According to PET-OMAD-S (machine-learned potential), AlMg₆Zn in #38 has a mean atomic volume of 20.2 Å³ per atom.